Computed values

crystal	case	method	remark	result
Si-N cleavage reaction in the SiN_x wet etch by aqueous H3PO4 (model cluster Si(OH)2F-NHSiH3)	microsolvated by 3 extra waters, 1 mol/L etchant, associative route	LC-ωPBE-D3(BJ)/SMD//B3LYP-D4	this method missed its lab check; the change with temperature is unreliable; ωB97M-V's Si-N barriers are far below those from measured etch rates	log₁₀(k_TST/s⁻¹) per bond (80 °C, [etchant] = 1 M) 6.5; log₁₀(k_TST/s⁻¹) per bond (160 °C, [etchant] = 1 M) 5.7
wz-AlN with a cation-site B concentration of 4.17%	(0001) film, +1% epitaxial strain, one Al46B2N48 SQS supercell	r2SCAN+rVV10	this method missed its lab check	ε_xx^∞ (x ⊥ c) 4.26; extraordinary component of the high-frequency dielectric tensor, E ∥ c 4.42
amorphous InGaO_x (In/Ga = 1/5)	O atom (neighbours Ga at 1.87 Å (which has 4 O), Ga at 2.00 Å (4 O), In at 2.32 Å (6 O), In at 2.39 Å (5 O); 2.94 Å from the defect) at an O vacancy (charge +1; the missing O was bonded to 1 In and 2 Ga; nearest metals In at 2.0 Å, Ga at 2.0 Å, Ga at 3.1 Å, Ga at 3.1 Å and Ga at 3.5 Å)	LAK on r2SCAN geometries	a learned potential made the glass; this form is never the stable one in HSE06	spin-up minus spin-down s-electron count in the atomic PAW sphere 0.010 electrons; atomic p spin population (PAW sphere) 0.054 electrons
cubic diamond (carbon)	As_C–V_C pair, Q = +1, S = 1, symmetry ≈ D3d	DD-PBE0 on HSE06 geometries	such values missed their lab check; not corrected for spin contamination	spin-spin contribution to the zero-field splitting D 841 MHz; magnitude of the zero-field splitting parameter E (spin-spin contribution only) 0.00 MHz
bare, unpassivated (0001) surface of the α polymorph of Al2O3	C atom (bonded to 3 H and Si; one of 3 alike) of intact adsorbed SiMe3Cl, coverage 0.73 × 10¹⁴ cm⁻²	r2SCAN ΔSCF on r2SCAN+rVV10 geometries	not checked against measurements; at best metastable, as a reacted form is lower	ΔE_B(C 1s) relative to C bound to one Si and 3 H in gaseous (CH3)3SiCl -0.39 eV; initial-state part of the C 1s shift (relative to C bonded to 3 H and Si in gaseous SiMe3Cl) 0.52 eV; final-state (screening) part of the C 1s shift (relative to C bonded to 3 H and Si in gaseous SiMe3Cl) -0.91 eV
non-crystalline Al2SiO5	reaction Si-O + NH3 → Si-NH2 + H-O of one molecule with one Si-O bond, for one 1.57 Å Si–O bond chosen for a low-energy transition state, attacked Si bonded to 4 O, leaving O bonded to 1 Si and 1 Al with a bond angle of 147°	r2SCAN+rVV10	a learned potential made the glass; other bonds change too; the attacked bond doesn't fully break	transition-state ΔZPE with respect to the free molecule and the bare glass 0.07 eV; change in zero-point energy on reaction (from the free molecule and the empty glass) 0.12 eV
SiH2Cl2 on unpassivated, bare Mo(110)	adsorbed without dissociation, 0.89/nm²	RPA@PBEsol//r2SCAN+rVV10	not checked against measurements; at best metastable, as a reacted form is lower in r2SCAN+rVV10	adsorption energy E_ads (negative = exothermic) -2.32 eV
H–B pair (neutral atoms, isolated)	pair energy minus the sum of the isolated-atom energies, lowest state found	scalar-relativistic PBE0	not checked against measurements	energy relative to the separated atoms at R = 0.05 Å 1125.9 eV; energy relative to the separated atoms at R = 0.07 Å 733.6 eV; energy relative to the separated atoms at R = 0.1 Å 453.0 eV; energy relative to the separated atoms at R = 0.125 Å 330.2 eV; energy relative to the separated atoms at R = 0.15 Å 252.9 eV; energy relative to the separated atoms at R = 0.2 Å 162.9 eV
N2H4 on Ru(0001) with 9.8 preadsorbed O atoms per nm²	surface cell area 1.02 nm²	RPBE//rev-vdW-DF2	the same calculation in rev-vdW-DF2 missed its lab check on clean surfaces	E_ads (negative if bound) -0.92 eV; change in E_ads with respect to the pristine surface (positive = less strongly bound) -0.14 eV
polar orthorhombic ZrO2 containing Ce on 12.5% of the cation sites in a planar arrangement, adjacent cation planes normal to the b axis being filled in turn	Zr28Ce4O64 periodic cell, no epitaxial constraint, relaxed lattice	HSE06	-	average low-frequency dielectric constant at constant strain 28.5; ε_aa(0) at fixed strain, a being the long axis 22.6; ε_22(0), electronic plus ionic, at fixed strain 29.2; static dielectric constant along the polar c axis at fixed strain 33.7
Rh(CF3C(O)CC(CF3)O)(CO)2/Rh(211)	-	r2SCAN+rVV10//rev-vdW-DF2	the same calculation in rev-vdW-DF2 missed its lab check; the slab's lower magnetic state isn't used	formation energy with Rh(s), CH4(g), H2O(g), HF(g) and H2(g) as reference species 11.33 eV
gaseous Si3Cl8	name: octachlorotrisilane	ωB97X-D3(BJ)	-	r_min(Si–Cl bond) 2.029 angstrom; greatest internuclear distance among the silicon–chlorine bonds 2.039 angstrom; distance between bonded silicon atoms 2.313 angstrom